Calculated properties

## Ag₅Al [P4/mmm], -0.75% uniaxial deformation along [100]
EAM (force field) results
volume: 16.9 A^3/atom